First-principles data

| Compound | Space group | Case | Theory | Remark | Defect formation enthalpy ΔHf [eV] |
|---|---|---|---|---|---|
| BaBiO₃ | Pm3̄m | neutral Ba vacancy, Ba-rich | r²SCAN | Another defect let the crystal relax to a form that is 4 meV per atom lower, so the crystal may be unstable, though in a metal so small a gain may come from the sampling of k-points | 5.93 |
| NZn₃Zr₃ | Fd3̄m | neutral Zr vacancy, Zr-rich | r²SCAN | - | 2.92 |
| C4H8N2O3 | P21/c | neutral O vacancy, site 4e at 0.02 0.2 0.75, O-rich | r2SCAN+rVV10 | - | 4.53 |
| KNO2 | Cm | neutral K vacancy, K-rich | r²SCAN | - | 4.46 |
| As₃Ba₂Mo₃ | P6̄m2 | neutral Mo vacancy, site 3k at 0.58 0.42 0.5, Mo-rich | r²SCAN | - | 2.68 |
| RbLaSiS4 | Pnma | neutral Si vacancy, Si-rich | r2SCAN+rVV10 | - | 4.58 |
| CuLa₃O₆ | P2/m | neutral La vacancy, site 2n at 0.39 0.5 0.72, La-rich | r²SCAN | - | 11.59 |
| cooperite (PtS) | - | neutral S vacancy, S-rich | r²SCAN | - | 3.85 |
| rock-salt PbTe | Fm-3m | neutral Pb vacancy, Pb-rich | r2SCAN+rVV10 | - | 2.11 |
| SrFe2As2 | I4/mmm | neutral Sr vacancy, Sr-rich | r²SCAN | - | 3.16 |
| Heusler GeMnRh₂ | - | neutral Rh vacancy, Rh-rich | r²SCAN | - | 0.78 |
| CsCl-type LaMg | - | neutral Mg vacancy, Mg-rich | r²SCAN | - | 1.19 |
| GdRe₄Si₂ | Pnnm | neutral Si vacancy, Si-rich | r²SCAN | - | 3.99 |
| wurtsalt N₂ZnZr | - | neutral N vacancy, site 1c at 2/3 1/3 0.19, N-rich | r²SCAN | - | 3.27 |
| antiperovskite La3AlN | Pm-3m | neutral N vacancy, N-rich | r2SCAN+rVV10 | - | 4.18 |
| InNTi₄ | Cmcm | neutral N vacancy, N-rich | r²SCAN | - | 4.28 |